Simulation summary

With r2SCAN, we obtain for BaMg3TiN4 (Cm) an averaged Ba self-IFC of 101 N/m, an averaged Mg self-IFC of 170 N/m, an averaged Ti self-IFC of 408 N/m and an averaged N self-IFC of 202 N/m.